{"compound": "NiCuAl2", "space_group": "Imm2", "system": "(100) surface, 8.2 Å film", "method": "DFT (PBE)", "work function [eV]": 4.32}
{"compound": "cubic Ta (tantalum)", "space_group": "Im-3m", "system": "(0 0 1)-oriented surface, 16.6 Å film", "method": "EAM (force field)", "γ_surf [J/m²]": 2.28, "measured": "Ta (Im-3m): mean surface energy 2.5 J/m² (solid-vapor, at the melting point)"}
{"compound": "monoclinic SnPbSi3CGe4", "space_group": "Cm", "system": "(0 1 0)-oriented surface, 7.8 Å film", "method": "DFT (PBE)", "γ_surf [J/m²]": 0.53}
{"compound": "NiAg2Al3", "space_group": "P4/mmm", "system": "(110) surface, 8.4 Å film", "method": "DFT-LDA", "computed bandgap [eV]": 0.00}
{"compound": "SnSSe", "space_group": "Cm", "system": "sheet, 1 layer", "method": "PBE+D3(BJ)", "E_f [eV/atom]": -0.36}
{"compound": "monoclinic HfZr2TiO8", "space_group": "Cm", "method": "r2SCAN meta-GGA", "lattice constant a [Å]": 11.09, "lattice parameter b [Å]": 3.960, "c lattice constant [Å]": 7.891}
{"compound": "NaBiS2", "space_group": "R-3m", "system": "(11-20) surface, 8.0 Å film", "method": "HSE06 hybrid DFT", "E_vac − E_CBM [eV]": 2.67}
{"compound": "rhombohedral ordered Zr0.5Ti0.5N", "space_group": "R-3m", "system": "neutral missing Ti atom, 32-atom cell", "method": "r2SCAN meta-GGA", "near-Fermi-level density of states (DOS, window half-width ≈ 0.4 eV) [states/eV per atom]": 0.326}
{"compound": "wurtzite CdTe", "space_group": "P63mc", "system": "(10-10) surface, 4.0 Å film", "method": "r²SCAN+D4", "ionization energy [eV]": 5.56, "measured": "CdTe (phase not stated): ionisation energy 5.78 eV (p-type, quoted as hole affinity)"}
{"compound": "trigonal LuF3 (lutetium fluoride)", "space_group": "P-3c1", "system": "neutral missing F atom (next to 6 F and 3 Lu), 24-atom cell", "method": "DFT (PBE)", "average outward relaxation of the first-neighbor shell around the defect [Å]": -0.368, "largest host-atom relaxation distance [Å]": 0.520}
{"compound": "monoclinic dicopper tin trisulfide", "system": "(0 1 0)-oriented surface, 16.9 Å film", "method": "DFT-LDA", "average nearest-neighbor distance ⟨dNN⟩ [Å]": 2.255, "extent of the slab's atomic coordinates along the surface normal [Å]": 15.37, "shortest interatomic distance [Å]": 2.165}
{"compound": "monoclinic TiVSi4", "space_group": "P2/c", "system": "(0 0 1)-oriented surface, 5.8 Å film", "method": "DFT-LDA", "average nearest-neighbor distance ⟨dNN⟩ [Å]": 2.420, "extent of the slab's atomic coordinates along the surface normal [Å]": 4.722, "shortest interatomic distance [Å]": 2.399}